Simulation summary

An O atom (bonded to 1 In, 1 Ga and 1 Zn; 3.41 Å from the defect) at an O vacancy holding one H (charge -1; as H on metal; the missing O was bonded to 2 In and 1 Ga; nearest metals Ga at 1.6 Å, In at 2.3 Å, Ga at 3.3 Å, In at 3.6 Å and In at 3.7 Å) in amorphous InGaZnO4 with a low mass density of 4.75 g cm⁻³ was studied in HSE06 on r²SCAN geometries (remark: such values missed their lab check; a learned potential made the glass; metals trap two of the electrons, and in HSE06 such forms are almost never as stable as charge +1), where its quadrupole coupling C_Q of ¹⁷O equals 4.94 MHz.